Calculated properties

Task: estimate the r2SCAN result for trigonal TiMoAs2 (#164).
Answer: mean Bader basin volume (Ti) 10.4 Å³, mean Bader basin volume (Mo) 14.8 Å³ and mean Bader basin volume (As) 20.3 Å³

Q: What does r²SCAN+rVV10 give for La2NiSe (Cmcm)?
A: The width of hyperbolic range is 0.00 eV and the mean interband ε2 from 800 to 2500 nm is 32.

Q: What does r2SCAN give for orthorhombic Y2RhCuGa4 (#38)?
A: The states at the Fermi level is 0.38 per eV per atom.

Task: estimate the r2SCAN result for hexagonal CoNb4Se8 (#194).
Answer: net magnetic moment 0.00 μB/atom

Q: What does r2SCAN give for YbFe4Sb12 skutterudite?
A: The band centre from the Fermi level (filled shells, Sb 5s) is -9.33 eV, the electrons per atom (filled shells, Sb 5p) is 3.3 and the band centre from the Fermi level (filled shells, Sb 5p) is -3.14 eV.

Q: What does r²SCAN shifted to the HSE06 gap give for monoclinic RbCO2N4 (#15)?
A: The theoretical onset above band gap is 0.00 eV, the onset of direct absorption at 10 per μm is 3.37 eV, the direct absorption at 589 nm is 0.00 per μm and the efficiency of an ideal solar cell 0.5 μm thick by direct absorption is 12.7 %.

Q: What does r²SCAN+rVV10 give for triclinic K3NpZr2Te6 (#2)?
A: The band centre from the Fermi level (filled shells, Zr 4d) is -2.87 eV, the electrons per atom (filled shells, Te 5s) is 1.7, the band centre from the Fermi level (filled shells, Te 5s) is -11.71 eV, the electrons per atom (filled shells, Te 5p) is 4.7 and the band centre from the Fermi level (filled shells, Te 5p) is -3.34 eV.

Q: What does r2SCAN give for YSc2Al3 (P4/mmm)?
A: The elastic constant (C11) is 92.7 GPa, the elastic constant (C12) is 67.3 GPa, the elastic constant (C13) is 63.3 GPa, the elastic constant (C33) is 103 GPa, the elastic constant (C44) is 86.3 GPa and the elastic constant (C66) is 87.1 GPa.

Q: What does r2SCAN give for orthorhombic YbIrSb (#62)?
A: The resistivity times mean free path along worst axis is 27.5 ×10⁻¹⁶ Ω m² and the spin polarisation of current is 42 %.

Task: estimate the r2SCAN result for LaRh5P2 (Immm).
Answer: field gradient Vzz (La) 3.83 ×10²¹ V/m², field gradient's asymmetry (La) 0.62, quadrupole coupling size (La) 19.1 MHz, highest NQR line (La) 3.92 MHz, field gradient Vzz (P) 5.04 ×10²¹ V/m² and field gradient's asymmetry (P) 0.18

Q: What does r²SCAN+rVV10 give for monoclinic As3Se4 (#12)?
A: The reflectance (450 nm) is 69 %, the reflectance (550 nm) is 64 %, the reflectance (633 nm) is 62 % and the reflectance (650 nm) is 62 %.

Task: estimate the r²SCAN+U shifted to the HSE06 gap result for monoclinic SrFe(TeO3)2 (#15).
Answer: refractive index at 589 nm (at 17° from c) 1.89, refractive index at 589 nm (along b) 1.96 and refractive index at 589 nm (at 51° from a) 2.02